{"compound": "Al3 Ga2 N8 Sc3", "space_group": "Cmm2", "method": "PET-OMAD-S (machine-learned potential)", "lowest zone-centre optic mode frequency (negative when imaginary) [cm-1]": 135.1}
{"compound": "As2 Sr1 Tl2", "space_group": "R-3m", "method": "SevenNet-l3i5 (machine-learned potential)", "C44 [GPa]": 6.12, "isotropic Poisson ratio (VRH)": 0.325, "polycrystalline longitudinal elastic wave velocity v_l [km/s]": 2.490, "v_t (polycrystal) [km/s]": 1.268, "Debye temperature from elastic constants [K]": 132.6}